Calculated properties

Within DFT-LDA, substitutional Pd on the Ge site (Pd_Ge) in Bi2 Ge1 Te4 in R-3m, #166 (1-in-4 replacement) (remark: doubtful) is found to have a net spin moment of the cell of 0.457 μB and a largest spin moment on one atom of 0.123 μB.

Within BEEF-vdW, the neutral vanadium self-interstitial in Ca2 N3 V1 in Cmc21, #36 (36-atom supercell) is found to have a net spin moment of the cell of 1 μB and a largest spin moment on one atom of 0.530 μB.

Within r²SCAN, substitutional Cu on the Pt site (Cu_Pt) in Ba1 Pt1 Sr1 in F-43m, #216 (1-in-8 replacement) (remark: doubtful) is found to have a net spin moment of the cell of 0.500 μB and a largest spin moment on one atom of 0.058 μB.

Within DFT-LDA, substitutional Ge on the Al site (Ge_Al) in Al1 H6 I1 O4 in C2/c, #15 (1-in-4 replacement) is found to have a net spin moment of the cell of 1 μB and a largest spin moment on one atom of 0.611 μB.

Substitutional Co on the Ni site (Co_Ni) in Mg1 Ni2 in Fd-3m, #227 (1-in-16 replacement) was studied in HSE (remark: doubtful), where its net spin moment of the cell equals 9.903 μB.

Within r2SCAN+rVV10, the neutral O self-interstitial (O_i) in C1 Ni1 O5 in P1, #1 (35-atom supercell) (remark: doubtful: a missing or small moment may come from starting with too little spin, or none) is found to have a net spin moment of the cell of 10 μB.

Within WC, substitutional Cr on the Bi site (Cr_Bi) in Al4 Bi2 O9 in Pbam, #55 (1-in-4 replacement) is found to have a net spin moment of the cell of 3 μB and a largest spin moment on one atom of 2.630 μB.

Within r²SCAN, Na substituting for Ge in stannite Cu2HgGeS4 in I-42m (1 in 4) (remark: doubtful: the moment doesn't fit the electron count, so bands are partly filled on this k-mesh) is found to have a net spin moment of the cell of 1.593 μB and a largest spin moment on one atom of 0.096 μB.

Substitutional Y on the La site (Y_La) in Ba2 La1 O6 Ru1 in R-3, #148 (1-in-4 replacement) was studied in GGA-PBEsol (remark: not the ground state), where its net spin moment of the cell equals 11.97 μB and its largest spin moment on one atom equals 1.664 μB.

Substitutional N on the C site (N_C) (site 4 of 8) in C8 Si7 Ti1 in P3m1, #156 (12.5% N substitution) was studied in TPSS (remark: doubtful), where its net spin moment of the cell equals 0.111 μB and its largest spin moment on one atom equals 0.073 μB.

Cu7IrAl8O16 in C2/m (close pair) was studied in r2SCAN+D3(BJ)-ATM, where its net spin moment of the cell equals 2 μB and its largest spin moment on one atom equals 0.644 μB.

Within GGA-PBEsol, substitutional Bi on the Se site (Bi_Se) in Be1 Se1 Te1 Zn1 in R3m, #160 (1-in-7 replacement) (remark: doubtful) is found to have a net spin moment of the cell of 0.325 μB and a largest spin moment on one atom of 0.049 μB.